Computed values

At the r2SCAN+rVV10 level, a (10-11) slab of HfSe (space group P-6m2) shows a surface energy of 1.71 J/m².
According to r2SCAN meta-GGA, the (111) surface of Pd4Te (space group Fdd2) has a surface energy of 1.04 J/m².
At the r2SCAN meta-GGA level, the (21-31) surface of Zr6NiGa2 (space group P-62m) shows a surface energy of 1.87 J/m².
According to r2SCAN+rVV10, a (012) slab of Pd2SnBi (space group Pmmn) has a surface energy of 1.03 J/m².
According to r2SCAN+rVV10, a (110) slab of BaZn2O3 (space group Immm) has a surface energy of 1.13 J/m².
According to r2SCAN meta-GGA, a (001) slab of TiTa3B4 (space group Cm) has a surface energy of 3.69 J/m².
At the r2SCAN meta-GGA level, a (110) slab of La12Ni6Pb (space group Im-3) (without spin polarization) shows a surface energy of 0.84 J/m².
At the r2SCAN+rVV10 level, a (11-1) slab of Cs2GeSe3 (space group C2/m) shows a surface energy of 0.20 J/m².